Calculated properties

r2SCAN meta-GGA gives 9R perovskite BaSiO3 a single-axis rms displacement u_rms (Ba, 0 K) of 0.033 angstrom, a single-axis rms displacement u_rms (Si, 0 K) of 0.042 angstrom and a single-axis rms displacement u_rms (O, 0 K) of 0.053 angstrom.

r2SCAN+rVV10 predicts that ScAgTe2 in P-3m1 has a single-axis rms displacement u_rms (Ag, 0 K) of 0.054 angstrom, a single-axis rms displacement u_rms (Sc, 0 K) of 0.051 angstrom and a single-axis rms displacement u_rms (Te, 0 K) of 0.039 angstrom.

r2SCAN meta-GGA gives olivine Mg2SiO4 a single-axis rms displacement u_rms (Mg, 0 K) of 0.050 angstrom, a single-axis rms displacement u_rms (Si, 0 K) of 0.040 angstrom and a single-axis rms displacement u_rms (O, 0 K) of 0.052 angstrom.

r2SCAN+rVV10 predicts that BaSe3 in P-421m has a single-axis rms displacement u_rms (Ba, 0 K) of 0.042 angstrom and a single-axis rms displacement u_rms (Se, 0 K) of 0.046 angstrom.